Calculated properties

According to PET-OMat-S+D3(BJ) (machine-learned potential), a neutral aluminum vacancy (VAl) (site 2 of 5) in Ga<sub>3</sub>Al<sub>5</sub>As<sub>7</sub>Sb (No. 8) (pure-element reservoirs, 32-atom supercell) has a defect formation energy of 2.9 eV.
At the r2SCAN level, the (10-10) surface plane of Mg<sub>3</sub>Y<sub>3</sub>CuZn<sub>2</sub> (No. 189) (film 19.2 angstroms in thickness) shows a work function of 3.1 eV.
At the PBEsol level, the (100) surface plane of Rh<sub>2</sub>Pt<sub>5</sub> (No. 12) (film 8.6 angstroms in thickness) shows a surface energy of 2.5 J/m².
At the r2SCAN level, Hf<sub>2</sub>Ti<sub>2</sub>VN<sub>5</sub> (No. 166) (remark: doubtful: it includes the strain energy of another functional's geometry) shows an energy of formation of -1.8 eV per atom.